Simulation summary

crystal  space group  system  functional  remark  result
HfTaTi2O8  C2/m  +1.5% biaxial strain parallel to (001)  r2SCAN  -  a 9.558 Å; length of lattice vector b 6.264 Å; cell parameter along the c axis 4.616 Å; D_calc 7.008 g/cc; nearest-neighbor distance averaged over all atoms 2.003 Å; minimum first-shell distance around O 1.993 Å
KNaMnH6  P4/nmm  -  AM05  doubtful  mh* (harmonic average over directions) 2.176 m_0
SrPbTe2  P4/mmm  -  r2SCAN  -  Voigt–Reuss–Hill shear modulus 22.14 GPa; Hill-averaged Young's modulus 55.72 GPa; elastic modulus C11 67.92 GPa; elastic modulus C12 36.52 GPa; elastic modulus C13 10.32 GPa
TiNbZn4  F-43m  -  r2SCAN  -  a 7.073 Å; D_calc 7.553 g/cc; nearest-neighbor distance averaged over all atoms 2.644 Å
Ti3Co5  Cmmm  +1% uniaxial strain along [001]  LDA  -  density of states N(E) averaged over approximately EF ± 0.2 eV 0.740 states/eV per atom; maximum site-projected spin moment 0.000 μB
Sc3In2Ga2N7  R3m  -  WC  doubtful: it includes the strain energy of another functional's geometry  enthalpy of formation -1.1 eV per atom
C6H8B2Te4  P-1  -  rVV10  -  cell volume per atom 16 A^3/atom
KScBi2O6  R3  -  HSE06  -  theoretical smallest direct gap 1.615 eV
ZrPt8  I4/mmm  -  r2SCAN  -  enthalpy of formation -0.5 eV per atom
WNb3S7Te  Pm  -  LDA  -  density of states N(E) averaged over approximately EF ± 0.4 eV 0.614 states/eV per atom
IrRhPb4  P4/mmm  -  HSE06  doubtful: it includes the strain energy of another functional's geometry  enthalpy of formation -0.1 eV per atom
CoNi4Ag3  Cmmm  -  TASK  -  magnetic moment per atom 0.5 Bohr magnetons per atom